DFT results

[transition-state theory on rev-vdW-DF2//r2SCAN+rVV10] bare TiN(100), (benzene)(1,3-cyclohexadiene)ruthenium adsorbed on a full inhibitor layer of bis(dimethylamino)dimethylsilane (bound by SiMe2(NMe2)2 → SiC4H12N* + C2H6N*; 1.1 per nm²), 1.78 nm² cell, gas at 10 Pa (remark: not checked against measurements; its electronic state is in doubt; with estimated vibrations): log10 θeq of the intact molecule at 250 °C, neglecting reactions = -8.9
[transition-state theory on ωB97M-V//r2SCAN+rVV10] amorphous Al2O3 with 7.2 OH per 100 Å² of surface, tricarbonyl(trimethylenemethane)ruthenium adsorbed on a full inhibitor layer of acetylacetone (enol) (bound by Hacac + OH* → C5H7O2* + H2O; 3.6 per nm²), supercell area 1.11 nm², p_gas = 10 Pa (remark: not checked against measurements; one patch of a glass that a learned potential made; the slab has a lower form; with estimated vibrations): log10 θeq of the intact molecule at 250 °C, neglecting reactions = -8.2
[transition-state theory on r2SCAN+rVV10] W(110) (clean surface), HfCl4 adsorbed on a full inhibitor layer of 1-hexene (bound by BuCHCH2 → C6H11* + ½ H2; 3.4 per nm²), less one molecule per cell,, supercell area 1.48 nm², p_gas = 10 Pa (remark: not checked against measurements; it binds more strongly between the inhibitors; rates may be too high at low temperature; with estimated vibrations): log10 θeq of the intact molecule at 250 °C, neglecting reactions = -7.2
[transition-state theory on optB88-vdW//r2SCAN+rVV10] amorphous SiO2 with 4.1 OH per 100 Å² of surface, (cyclopentadienyl)tris(dimethylamido)hafnium adsorbed on a full inhibitor layer of HCOOH (bound by HCOOH + OH* → CHO2* + H2O; 4.1 per nm²), supercell area 1.45 nm², p_gas = 10 Pa (remark: not checked against measurements; one patch of a glass that a learned potential made; the slab has a lower form; with estimated vibrations): log10 θeq of the intact molecule at 250 °C, neglecting reactions = -7.5
[transition-state theory on optB88-vdW//r2SCAN+rVV10] bare Mo(110), Mo(CO)6 adsorbed on a full inhibitor layer of benzotriazole (bound by benzotriazole → C6H5N3*; 2.0 per nm²), 1.54 nm² cell, gas at 10 Pa (remark: not checked against measurements; with estimated vibrations): log10 θeq of the intact molecule at 250 °C, neglecting reactions = -6.6
[transition-state theory on r2SCAN+rVV10] hydroxylated m-ZrO2(-111) with 4.5 × 10¹⁴ bridging OH/cm², tetrakis(dimethylamido)hafnium adsorbed, supercell area 1.33 nm², p_gas = 10 Pa (remark: not checked against measurements; includes a rearrangement of the surface): log10 θeq of the intact molecule at 250 °C, neglecting reactions = 0.0
[transition-state theory on optB88-vdW//r2SCAN+rVV10] Ru(0001) (clean surface), methoxo(methyl)bis(methylcyclopentadienyl)hafnium adsorbed on a full inhibitor layer of acetic acid (bound by AcOH → C2H3O2* + ½ H2; 7.6 per nm²), less one molecule per cell,, supercell area 1.57 nm², p_gas = 10 Pa (remark: not checked against measurements; with estimated vibrations): log10 θeq of the intact molecule at 250 °C, neglecting reactions = -7.9
[transition-state theory on optB88-vdW//r2SCAN+rVV10] bare Cu(111), HfCl4 adsorbed on a full inhibitor layer of 3-hexyne (bound by hexyne → C6H9* + ½ H2; 2.7 per nm²), 1.48 nm² cell, gas at 10 Pa (remark: not checked against measurements; the inhibitors move aside, over an unknown barrier; with estimated vibrations): log10 θeq of the intact molecule at 250 °C, neglecting reactions = -4.7